Simulation summary

| formula | symmetry | case | theory | remark | result |
|---|---|---|---|---|---|
| B2Mg3Pt5 | P4/mbm | - | r2SCAN | - | average volume per atom 13.9 A^3/atom |
| RhSe3Y4 | Cmcm | - | r2SCAN | - | crystallographic density D_x 5.81 g/cm^3; energy relative to the most stable decomposition products 152 meV/atom; cohesive energy (E_coh) 5.31 eV per atom; Fermi-level density of states 0.44 per eV per atom |
| Bi25O40V | C2 | interstitial hydrogen | r2SCAN, against HSE06's band edges | - | donor energy level below the bottom of the conduction band 0.20 eV; deepest defect level measured from the nearest band edge 0.20 eV; acceptor level position above E_v 2.77 eV; formation energy of H_i⁺ at the VBM relative to H2 gas -1.87 eV |
| HgNa2S2 | Cmce | - | r2SCAN | - | magnetization M 0.00 Bohr magnetons per atom |
| Ru3Ir | P63/mmc | - | r2SCAN | - | E_form -0.06 eV per atom |
| YPa3N4 | P4/nmm | - | r2SCAN | - | crystallographic density D_x 11.60 g/cm^3; energy relative to the most stable decomposition products 9 meV/atom; cohesive energy (E_coh) 7.13 eV per atom; Fermi-level density of states 0.49 per eV per atom |
| AuS2Tl | P42/m | - | HSE06+D3 | - | calculated min. direct gap 2.77 eV; calculated fundamental gap including spin–orbit effects 2.41 eV; crystallographic density D_x 6.87 g/cm^3; energy relative to the most stable decomposition products 185 meV/atom |
| Be4S3Se | P-43m | - | r2SCAN+rVV10 | - | crystallographic density D_x 2.93 g/cm^3; energy relative to the most stable decomposition products 12 meV/atom; cohesive energy (E_coh) 4.59 eV per atom |
| Cu3Mn2Rb6S8Se4Ta | Fddd | - | r2SCAN | the magnetic order is undecided | maximum local magnetic moment 2.22 μ_B; volume magnetization μ_0M 0.07 T; magnetic energy difference ΔE = E_other − E_FM (lowest-energy other order) 1 meV per magnetic atom |
| GaO3Tl | Pnma | - | r2SCAN | - | magnetization M 0.00 Bohr magnetons per atom |
| GdAsO4 | I41/amd | ion: H, by: interstitial, directions: 3 | a search for hops corrected in HSE06 (with a learned potential, which alone relaxed some or all structures) | - | 3D migration barrier of interstitial H (HSE06) 0.45 eV |
| GaGe7NbTi3 (113) | Pmm2 | - | r2SCAN | - | surface energy 1.20 J m⁻² |
| Yb2HfTa2C5 | R-3m | interstitial He | r2SCAN | - | single-atom helium binding energy in the host -2.96 eV; volume occupied by a single inserted He atom 4.7 Å^3; change in total magnetization of the cell upon insertion of one He atom 0.05 μ_B |
| Ag13Ga7IIn7O28 | P3 | - | HSEsol | - | calculated fundamental gap including spin–orbit effects 1.47 eV; crystallographic density D_x 7.40 g/cm^3; energy relative to the most stable decomposition products 62 meV/atom |
| Zr2Si | I4/mcm | (001) surface | r2SCAN | - | work function 4.22 eV |
| Co6FeMn5 (130) | Cmmm | - | r2SCAN | - | surface energy 2.30 J m⁻² |
| In6Rh5 | Immm | - | r2SCAN | - | E_form -0.51 eV per atom |
| Ba2HfO12Sr2Zr3 | P21 | - | r2SCAN | - | average volume per atom 14.3 A^3/atom |
| CsCl-type GaNi | - | - | revTPSS | - | magnetization M 0.00 Bohr magnetons per atom |
| CuGa3Ni4 (110) | Im-3m | - | the study of adsorption in HSE06 (starting from r2SCAN's structures) | - | HSE06-calculated hydrogen adsorption energy ΔE_H -0.66 eV; E_ads of CH3 (HSE06) 0.75 eV; ΔE_ads(H) − ΔE_ads(CH3) (HSE06) -1.41 eV |
| LiCu2BeAlTe4 | Pnma | - | r2SCAN | - | crystallographic density D_x 5.39 g/cm^3; energy relative to the most stable decomposition products 67 meV/atom; cohesive energy (E_coh) 3.31 eV per atom |
| Br2Cd2Sb | P21/c | - | r2SCAN | - | magnetization M 0.00 Bohr magnetons per atom |
| gamma-CuTi-type AgTi (001) | - | slab: large | r2SCAN | - | E_ad of F using r²SCAN -0.55 eV |
| GdNaO16Sn12Sr2 | Pm | - | r2SCAN | the magnetic order is undecided | magnetization M 0.22 Bohr magnetons per atom |